GGA-PBEsol predicts that As-site Si in Ga2InP2As (space group Imm2) (1/5 substitution) has a lattice constant a of 3.913 Å, a lattice constant b of 4.005 Å, a lattice constant c of 17.25 Å, a mean distance from the doped site to its 4 nearest neighbours of 2.462 Å and a change in volume per atom of -0.333 %. PET-OMat-S (machine-learned potential) gives Al3GaIn2Sb2As4 (space group Cm) an energy of formation of -0.3 eV/atom. mBJ gives Se-site As in ordered MgS0.5Se0.5 (space group P-4m2) (1/8 substitution) a net spin moment of the cell of 1 μB and a largest spin moment on one atom of 0.369 μB. GGA-PBE gives ordered ZnSe0.2Te0.8 (space group R3m) (remark: doubtful: it includes the strain energy of another functional's geometry) an energy of formation of -0.3 eV/atom. GGA-PBEsol gives the (100) surface of titanium monosilicide (space group Cmmm) (9.1 Å thick film) a work function of 3.9 eV. DFT-LDA gives the (110) surface of germanium-IV (H-terminated 7.4 Å slab) (remark: doubtful: it includes the strain energy of another functional's geometry) a surface energy relative to the bulk and H2 molecules of 0.119 J/m². GGA-PBEsol gives the (11-20) surface of RuNiGe4 (space group R-3m) (8.1 Å film) a surface energy of 1.1 J/m2. revPBE predicts that the (001) surface of Mo2Re (space group Fmmm) (19.9 Å film) has a density of states within about 0.2 eV of the Fermi level of 0.997 states/eV per atom.